Computed values

According to r2SCAN+rVV10, KNbV2O8 in P-3m1 has a total magnetic moment per atom of 0.00 Bohr magnetons per atom.
According to PBE, BaIrSi in P213 has a total magnetic moment per atom of 0.00 Bohr magnetons per atom.